Computed values

Compound	Case	Method	Remark	Result
hydrolysis of Ge(SiH3)(OH)2–SiH3 (a cluster mimicking SiGe) at the Ge–Si bond promoted by HF(aq)	reactants plus 3 explicit H2O, etchant conc. 1 M, direct non-adduct route	PBE0-D3(BJ)/SMD//B3LYP-D4	this method missed its lab check; the change with temperature is unreliable; ωB97M-V's barriers for Ge and SiGe are far above those from measured etch rates	log10 of the Eyring rate per bond in s⁻¹ (80 °C, 1 mol/L of etchant) -11.6
aqueous cleavage of the Hf-O bond of Hf(OH)3-OY(OH)2(H2O) (a cluster model of doped or mixed HfO2) by OH⁻	microsolvated by 3 additional H2O, c(etchant) = 1 mol/L, bond hydrolysis	ωB97M-V/C-PCM//B3LYP-D4	this method missed its lab check; the change with temperature is unreliable; the metal has fewer neighbors than in many solids, so may react far more easily than its film; the metal may hold too few waters; ωB97M-V's barriers on metals are below measured ones; forms with a further bridge, which can be much lower, were left out	log10 of the Eyring rate per bond in s⁻¹ (80 °C, 1 mol/L of etchant) 0.7
wet-etch step in which H2SO4 in water breaks the Si-O bond of the SiO2 cluster model Si(OH)F2-OSiH3	1 M pre-complexed etchant, +3 explicit H2O, associative route	LC-ωPBE-D3(BJ)/SMD//B3LYP-D4	this method missed its lab check; the change with temperature is unreliable	log10 of the Eyring rate per bond in s⁻¹ (80 °C, 1 mol/L of preassociated etchant) 0.1; log10 of the Eyring rate per bond in s⁻¹ (160 °C, 1 mol/L of preassociated etchant) 0.6
aqueous cleavage of the Si-O bond of Si(OSi(OH)3)2F-OSi(OH)3 (a cluster model of SiO2) by water (helped by H3PO4)	associative pathway, 3 additional explicit waters, etchant concentration 1 mol/L	ωB97M-V/C-PCM//B3LYP-D4	this method missed its lab check; the change with temperature is unreliable	log10 of the Eyring rate per bond in s⁻¹ (80 °C, 1 mol/L of etchant) 0.4; log10 of the Eyring rate per bond in s⁻¹ (160 °C, 1 mol/L of etchant) 0.3
the aqueous cleavage of the Si-Ge bond of SiH2(GeH3)-GeH3 (a cluster model of SiGe) by F⁻ with NH4⁺	3 further explicit waters, etchant at 1 mol/L, its parts already together, direct path with no adduct	ωB97M-V/C-PCM//B3LYP-D4	this method missed its lab check; the change with temperature is unreliable; rough, as its top isn't a saddle; a lower path may exist; ωB97M-V's barriers for Ge and SiGe are far above those from measured etch rates	log10 of the Eyring rate per bond in s⁻¹ (80 °C, 1 mol/L of preassociated etchant) -3.0
Si–O bond cleavage in Si(OH)3-OB(OH)2 (a borosilicate glass cluster model) by H3PO4 in aqueous solution	associative pathway, 3 additional explicit waters, etchant concentration 1 mol/L	ωB97M-V/C-PCM//B3LYP-D4	this method missed its lab check; the change with temperature is unreliable	log10 of the Eyring rate per bond in s⁻¹ (80 °C, 1 mol/L of etchant) 2.7; log10 of the Eyring rate per bond in s⁻¹ (160 °C, 1 mol/L of etchant) 2.5
aqueous oxidation of the Si-Si bond of Si(OH)-Si across the dimer of a nine-atom cage cut from Si(100) and capped with H (a cluster model of silicon) by peracetic acid	3 additional explicit water molecules, 1 M etchant, stepwise oxidation	ωB97M-V/C-PCM//B3LYP-D4	this method missed its lab check; the change with temperature is unreliable	log10 of the Eyring rate per bond in s⁻¹ (80 °C, 1 mol/L of etchant) -1.8
aqueous oxidation of the Si-H bond of SiH(SiH3)2-H (a cluster model of silicon) by H2O2 with NH3	3 more explicit waters, c(etchant) = 1 mol/L, etchant preassembled, oxidation in multiple steps	LC-ωPBE-D3(BJ)/SMD//B3LYP-D4	this method missed its lab check; the change with temperature is unreliable	log10 of the Eyring rate per bond in s⁻¹ (80 °C, 1 mol/L of preassociated etchant) -8.2
aqueous Mo-O scission with Cl⁻ as the etching species (MoO2(OH)-OMoO2OH cluster for MoO3)	1 M etchant, 3 more waters treated explicitly, bond from the metal to the incoming group forms first	ωB97M-V/C-PCM//B3LYP-D4	this method missed its lab check; the change with temperature is unreliable; the metal has fewer neighbors than in many solids, so may react far more easily than its film; the metal may hold too few waters; ωB97M-V's barriers on metals are below measured ones; forms with a further bridge, which can be much lower, were left out	log10 of the Eyring rate per bond in s⁻¹ (80 °C, 1 mol/L of etchant) 7.9
Si–O bond cleavage in Si(OSiH3)(OH)2-OSiH3 (SiO2 cluster model) by HF with H3PO4 in aqueous solution	1 M pre-complexed etchant, +3 explicit H2O, associative route	ωB97M-V/C-PCM//B3LYP-D4	this method missed its lab check; the change with temperature is unreliable	log10 of the Eyring rate per bond in s⁻¹ (80 °C, 1 mol/L of preassociated etchant) 1.1; log10 of the Eyring rate per bond in s⁻¹ (160 °C, 1 mol/L of preassociated etchant) 1.2
wet-etch step in which H2SO4 in water breaks the Ge-O bond of the GeO2 cluster model Ge(OH)3-OGe(OH)3	1 M pre-complexed etchant, +3 explicit H2O, associative route	LC-ωPBE-D3(BJ)/SMD//B3LYP-D4	this method missed its lab check; the change with temperature is unreliable	log10 of the Eyring rate per bond in s⁻¹ (80 °C, 1 mol/L of preassociated etchant) 5.1; log10 of the Eyring rate per bond in s⁻¹ (160 °C, 1 mol/L of preassociated etchant) 4.3
aqueous cleavage of the Hf-O bond of Hf(OH)3-OTi(OH)3 (a cluster model of doped or mixed HfO2) by water	hydrolyzed in pure water, 3 more waters included explicitly	LC-ωPBE-D3(BJ)/SMD//B3LYP-D4	this method missed its lab check; the change with temperature is unreliable; the metal has fewer neighbors than in many solids, so may react far more easily than its film; the metal may hold too few waters; ωB97M-V's barriers on metals are below measured ones; forms with a further bridge, which can be much lower, were left out	log10 of the Eyring rate per bond in s⁻¹ (80 °C, in pure water) 1.6; log10 of the Eyring rate per bond in s⁻¹ (160 °C, in pure water) 3.4
the aqueous cleavage of the Ti-O bond of Ti(OH)3-OTi(OH)3 (a cluster model of TiO2) by H2PO4⁻	3 further explicit waters, etchant at 1 mol/L, a path on which the metal first binds the new group	LC-ωPBE-D3(BJ)/SMD//B3LYP-D4	this method missed its lab check; the change with temperature is unreliable; the metal has fewer neighbors than in many solids, so may react far more easily than its film; the metal may hold too few waters; ωB97M-V's barriers on metals are below measured ones; forms with a further bridge, which can be much lower, were left out	log10 of the Eyring rate per bond in s⁻¹ (80 °C, 1 mol/L of etchant) 4.4; log10 of the Eyring rate per bond in s⁻¹ (160 °C, 1 mol/L of etchant) 5.8
acid hydrolysis of the Ga–P bond in the GaP cluster model Ga(OH)2(H2O)-PH2 by aqueous H3O⁺	microsolvated by 3 additional H2O, c(etchant) = 1 mol/L, bond hydrolysis	r2SCAN-D4/SMD//B3LYP-D4	this method missed its lab check; the change with temperature is unreliable; the metal has fewer neighbors than in many solids, so may react far more easily than its film; the metal may hold too few waters; ωB97M-V's barriers on metals are below measured ones	log10 of the Eyring rate per bond in s⁻¹ (80 °C, 1 mol/L of etchant) 5.2; log10 of the Eyring rate per bond in s⁻¹ (160 °C, 1 mol/L of etchant) 5.6
acid hydrolysis of the Si–O bond in the SiO2 cluster model Si(OH)3-OSi(OH)3 by aqueous H3O⁺	associative pathway, 3 additional explicit waters, etchant concentration 1 mol/L	PBE0-D3(BJ)/SMD//B3LYP-D4	this method missed its lab check; the change with temperature is unreliable; probably too high, as the hydronium must stay beside the bond	log10 of the Eyring rate per bond in s⁻¹ (80 °C, 1 mol/L of etchant) -2.1; log10 of the Eyring rate per bond in s⁻¹ (160 °C, 1 mol/L of etchant) -1.3
phosphorus–oxygen bond rupture in a cluster model of P2O5–SiO2 glass, PO(OH)2-OSi(OH)3, on reaction with H3PO4 in aqueous media	reactants plus 3 explicit H2O, etchant conc. 1 M, direct non-adduct route	r2SCAN-D4/SMD//B3LYP-D4	this method missed its lab check; the change with temperature is unreliable	log10 of the Eyring rate per bond in s⁻¹ (80 °C, 1 mol/L of etchant) -8.6; log10 of the Eyring rate per bond in s⁻¹ (160 °C, 1 mol/L of etchant) -4.9
aqueous cleavage of the Si-O bond of Si(OH)2F-OSi(OH)3 (a cluster model of SiO2) by water (helped by NH4⁺)	associative pathway, 3 additional explicit waters, etchant concentration 1 mol/L	LC-ωPBE-D3(BJ)/SMD//B3LYP-D4	this method missed its lab check; the change with temperature is unreliable	log10 of the Eyring rate per bond in s⁻¹ (80 °C, 1 mol/L of etchant) 2.3
Ge-Ge bond cleavage in Ge(GeH3)(OH)2-GeH3 (a cluster model of germanium) by H2F3⁻ in aqueous solution	associative pathway, 3 additional explicit waters, etchant concentration 1 mol/L	LC-ωPBE-D3(BJ)/SMD//B3LYP-D4	this method missed its lab check; the change with temperature is unreliable; ωB97M-V's barriers for Ge and SiGe are far above those from measured etch rates	log10 of the Eyring rate per bond in s⁻¹ (80 °C, 1 mol/L of etchant) -9.4
aqueous reaction of H3PO4 with [Al(OH)3-NH2]⁻, a cluster representing AlN in base, to break the Al-N bond	1 M etchant, 3 more waters treated explicitly, bond from the metal to the incoming group forms first	ωB97M-V/C-PCM//B3LYP-D4	this method missed its lab check; the change with temperature is unreliable; the metal has fewer neighbors than in many solids, so may react far more easily than its film; the metal may hold too few waters; ωB97M-V's barriers on metals are below measured ones	log10 of the Eyring rate per bond in s⁻¹ (80 °C, 1 mol/L of etchant) 11.4; log10 of the Eyring rate per bond in s⁻¹ (160 °C, 1 mol/L of etchant) 11.9
the aqueous oxidation of the Ge-Sn bond of GeF3-SnH3 (a cluster model of GeSn) by H2O2	3 further explicit waters, etchant at 1 mol/L, multistep oxidation	ωB97M-V/C-PCM//B3LYP-D4	this method missed its lab check; the change with temperature is unreliable	log10 of the Eyring rate per bond in s⁻¹ (80 °C, 1 mol/L of etchant) -2.0
the aqueous cleavage of the Ge-H bond of GeH(GeH3)2-H (a cluster model of germanium) by HF2⁻	4 further explicit waters, etchant at 1 mol/L, direct path with no adduct	ωB97M-V/C-PCM//B3LYP-D4	this method missed its lab check; the change with temperature is unreliable; ωB97M-V's barriers for Ge and SiGe are far above those from measured etch rates	log10 of the Eyring rate per bond in s⁻¹ (80 °C, 1 mol/L of etchant) -9.6
the aqueous cleavage of the In-As bond of In(OH)2(H2O)-AsH2 (a cluster model of InAs) by HF	3 further explicit waters, etchant at 1 mol/L, a path on which the metal first binds the new group	PBE0-D3(BJ)/SMD//B3LYP-D4	this method missed its lab check; the change with temperature is unreliable; the metal has fewer neighbors than in many solids, so may react far more easily than its film; the metal may hold too few waters; ωB97M-V's barriers on metals are below measured ones	log10 of the Eyring rate per bond in s⁻¹ (80 °C, 1 mol/L of etchant) -1.2
the aqueous cleavage of the Si-H bond of Si(GeH3)2F-H (a cluster model of SiGe) by HF2⁻	3 further explicit waters, etchant at 1 mol/L, associative path	ωB97M-V/C-PCM//B3LYP-D4	this method missed its lab check; the change with temperature is unreliable; B3LYP-D4 and ωB97M-V disagree, so the saddle may be misplaced	log10 of the Eyring rate per bond in s⁻¹ (80 °C, 1 mol/L of etchant) 2.9
the aqueous cleavage of the Si-Si bond of SiF3-SiH3 (a cluster model of silicon) by F⁻	3 further explicit waters, etchant at 1 mol/L, associative path	PBE0-D3(BJ)/SMD//B3LYP-D4	this method missed its lab check; the change with temperature is unreliable	log10 of the Eyring rate per bond in s⁻¹ (80 °C, 1 mol/L of etchant) 1.3